With PBEsol ΔSCF on HSE06 geometries, we obtain for a Ge atom (bonded to 1 O at 1.80 Å and 2 Ge at 2.59 to 2.62 Å; 0.0 Å from the defect's centre; 0.3 Å into the Ge from the interface) at a Ge dangling bond (backed by two Ge and one O) (charge -1; 0.3 Å into the Ge from the interface) in a stack of Ge(001)–GeO2 interface (remark: atoms' shifts narrowly missed their lab check; one small model of the interface) a Ge 2p core-level shift relative to the same atom in the defect-free structure of -0.85 eV, a Ge 2p chemical shift due to initial-state effects, relative to the same atom in the defect-free system of -0.79 eV and a Ge 2p ΔBE, final-state part (with defect minus without, same atom) of -0.06 eV.